{"compound": "C10H14CuN2O6Se", "space_group": "P-1, triclinic", "method": "r2SCAN+rVV10", "Cu-site Vzz [×10²¹ V/m²]": -10.7, "η of the EFG at Cu": 0.01, "magnitude of e²qQ/h at the Cu site [MHz]": 56.7, "position of the highest-frequency peak in the copper NQR spectrum [MHz]": 28.3, "Se-site Vzz [×10²¹ V/m²]": -33.8, "η of the EFG at Se": 0.12}
{"compound": "Na2Sn(BO3)2", "space_group": "R-3, rhombohedral", "method": "r2SCAN", "average Na Bader charge [e]": 0.88, "average Sn Bader charge [e]": 2.66, "average B Bader charge [e]": 2.42, "average O Bader charge [e]": -1.54}
{"compound": "C10H20CdN10O10", "space_group": "P-1, triclinic", "method": "r2SCAN+rVV10", "Cd–O nearest-neighbor distance [angstrom]": 2.24}
{"compound": "Ti2VNi12Al", "space_group": "P-6m2, hexagonal", "method": "r2SCAN", "Ti-3d N(EF) per eV per Ti atom": 0.075, "V-3d N(EF) per eV per V atom": 0.40, "Ni-3d N(EF) per eV per Ni atom": 0.14, "Al-3p N(EF) per eV per Al atom": 0.15}
{"compound": "Sr2La3Si7", "space_group": "P-62m, hexagonal", "method": "r2SCAN", "Sr-4d N(EF) per eV per Sr atom": 0.36, "La-5d N(EF) per eV per La atom": 0.50, "La-4f N(EF) per eV per La atom": 0.086, "Si-3p N(EF) per eV per Si atom": 0.16}
{"compound": "Ti3ZnCN", "space_group": "P-3m1, trigonal", "method": "r2SCAN", "average imaginary part of the interband relative permittivity (800–2500 nm)": 38}
{"compound": "K2PtTeSe", "space_group": "Imm2", "method": "r2SCAN+rVV10", "electron band mass [mₑ]": 0.48}
{"compound": "Mn2Si(P2O7)2", "space_group": "C2/c, monoclinic", "method": "r2SCAN+U", "elastic shear modulus [GPa]": 41.5, "E [GPa]": 101, "Poisson ratio": 0.22, "theoretical density [g/cm³]": 3.07, "bulk modulus [GPa]": 57.7, "A^U": 0.42}
{"compound": "SrI2 (strontium iodide)", "space_group": "Pbca, orthorhombic", "method": "r2SCAN shifted to the HSE06 gap + spin-orbit coupling", "direct absorption edge (α = 1 μm⁻¹) [eV]": 4.78, "theoretical optical absorption onset relative to Eg [eV]": 0.16, "direct absorption edge (α = 10 μm⁻¹) [eV]": 5.12, "589 nm absorption coefficient due to k-conserving transitions [per μm]": 0.00, "η_max of an ideal 0.5 μm thick solar cell (direct transitions only) [%]": 0.0}
{"compound": "BaAg2CrSe4", "space_group": "I222, orthorhombic", "method": "r2SCAN+rVV10", "Cr–Se nearest-neighbor distance [angstrom]": 2.33, "Ag–Se nearest-neighbor distance [angstrom]": 2.57, "Ba–Se nearest-neighbor distance [angstrom]": 3.37}
{"compound": "SrGaGe", "space_group": "P3m1, trigonal", "method": "r2SCAN", "Sr-4d N(EF) per eV per Sr atom": 0.52, "Ga-4s N(EF) per eV per Ga atom": 0.041, "Ga-4p N(EF) per eV per Ga atom": 0.25, "Ge-4s N(EF) per eV per Ge atom": 0.021, "Ge-4p N(EF) per eV per Ge atom": 0.24}
{"compound": "Rb2TiW3O12", "space_group": "C2", "method": "r2SCAN + spin-orbit coupling", "VB spin splitting [meV]": 0.00, "conduction band spin-splitting energy [meV]": 200}
{"compound": "Cs2Ac2PuO6", "space_group": "C2/m, monoclinic", "method": "r2SCAN", "theoretical lowest direct bandgap [eV]": 1.35, "theoretical Eg^SOC [eV]": 1.11}
{"compound": "C6H2O2N2Cl2", "space_group": "P-1, triclinic", "method": "r2SCAN+rVV10", "electron effective mass for density of states calculations [mₑ]": 3.1, "300 K effective density of conduction-band states NC [per cm³]": 1.3e+20, "energy difference between the first and second conduction bands [eV]": 0.14, "hole effective mass [mₑ]": 6.7, "hole DOS effective mass [mₑ]": 9.1, "Nv at room temperature [per cm³]": 6.9e+20}
{"compound": "LaAgZn", "space_group": "C2/m, monoclinic", "method": "r2SCAN", "zinc 3d occupation number per atom": 9.9, "normalized first moment of the occupied Zn 3d projected density of states about EF [eV]": -7.33}
{"compound": "CsPbYBr6", "space_group": "P312, trigonal", "method": "r2SCAN+rVV10", "avg. Bader vol. (Cs) [Å³]": 40.6, "avg. Bader vol. (Pb) [Å³]": 25.5, "avg. Bader vol. (Y) [Å³]": 14.9, "avg. Bader vol. (Br) [Å³]": 43.8}
{"compound": "CaLaPt", "space_group": "Amm2, orthorhombic", "method": "r2SCAN", "avg. Bader vol. (Ca) [Å³]": 20.2, "avg. Bader vol. (La) [Å³]": 30.4, "avg. Bader vol. (Pt) [Å³]": 43.6}
{"compound": "C13H13N3O2", "space_group": "P21, monoclinic", "method": "HSE06", "theoretical band-gap energy [eV]": 4.76}
{"compound": "TiVMoPt", "space_group": "F-43m, cubic", "method": "r2SCAN", "V magnetic moment [μB]": 1.14, "Mo magnetic moment [μB]": -0.31, "Pt magnetic moment [μB]": 0.15}
{"compound": "NiSiAsP2", "space_group": "Cm", "method": "r2SCAN", "color coordinate L*": 73, "a*": -3, "b* coordinate in CIELAB colour space": 0.00, "colour coordinate C* (CIELAB)": 3}
{"compound": "Tl2BaNp3O12", "space_group": "C2/m", "method": "r2SCAN+U", "theoretical band-gap energy [eV]": 1.27}
{"compound": "Co3Ga5", "space_group": "P-4n2, tetragonal", "method": "r2SCAN", "theoretical band-gap energy [eV]": 0.00}
{"compound": "CaIr3Si7", "space_group": "R-3c, rhombohedral", "method": "r2SCAN", "volume per atom [A^3/atom]": 15.2}
{"compound": "Ag2CdGeTe4", "space_group": "I-4, tetragonal", "method": "r2SCAN+rVV10", "bulk modulus B [GPa]": 46}